formula & space group & functional & result \\
\hline
strontium rhodium gallium silicide SrRh$_{2}$GaSi & No. 129 & r2SCAN meta-GGA & absorption cross section per particle volume (C$_{abs}$/V) for a small sphere immersed in water, 400 to 700 nm 21 μm²/μm³; absorption cross section per particle volume (C$_{abs}$/V) for a small sphere immersed in water, 700 to 1350 nm 4.7 μm²/μm³ \\
zinc aluminum oxide Zn$_{3}$Al$_{24}$O$_{40}$ & No. 8 & r2SCAN meta-GGA & bulk modulus 202 GPa \\
AgPS$_{3}$ & No. 12 & r2SCAN meta-GGA & shortest P–S bond length 1.99 Å; shortest Ag–S bond length 2.64 Å \\
Pd2ZnAl6 & C2/m & r2SCAN meta-GGA & 44 component of the elastic stiffness tensor in Voigt notation 54.7 GPa; 55 component of the elastic stiffness tensor in Voigt notation 60.5 GPa; 66 component of the elastic stiffness tensor in Voigt notation 50.4 GPa; 15 component of the elastic stiffness tensor in Voigt notation 2.6 GPa; 25 component of the elastic stiffness tensor in Voigt notation -4.0 GPa; 35 component of the elastic stiffness tensor in Voigt notation 4.9 GPa \\